First-principles data

| crystal | symmetry | system | method | result |
|---|---|---|---|---|
| Tl2AgSb | Amm2, No. 38 | at 1 GPa | r2SCAN meta-GGA | maximum distance from Sb to its first-shell neighbors 3.281 Å; volumetric strain -3.123 % |
| InAl5Sb6 | Pm | -1% biaxial strain in the (001) plane | DFT (PBEsol) | maximum distance from Sb to its first-shell neighbors 2.800 Å; out-of-plane strain normal to (001) 0.577 % |
| Ni6Pd2Sn3Sb | Pmm2, No. 25 | +1% uniaxial strain along [001] | r2SCAN meta-GGA | maximum distance from Sb to its first-shell neighbors 2.931 Å; average strain perpendicular to the loading direction -0.338 % |
| AuSbSe | C2/m | at 4 GPa | r2SCAN meta-GGA | maximum distance from Sb to its first-shell neighbors 2.863 Å; volumetric strain -7.524 % |
| AgSbSe | Pnma | +1.6% uniaxial strain along [001] | HSE06 hybrid DFT | maximum distance from Sb to its first-shell neighbors 2.887 Å |
| Sc5Sb4S | Immm | - | r2SCAN meta-GGA | maximum distance from Sb to its first-shell neighbors 2.945 Å |